{"compound": "Se4V2Zn", "space_group": "C2/m", "method": "PBEsol+DMFT", "max. long-lived d moment (PM state) [μB]": 0.862, "instantaneous d-shell moment (maximum over sites) [μB]": 2.012, "mass enhancement m*/m": 1.981}
{"compound": "Ta5Mn4Ni", "space_group": "P4/mmm", "system": "at 12 GPa", "method": "DFT (PBEsol)", "atomic volume [Å^3/atom]": 13}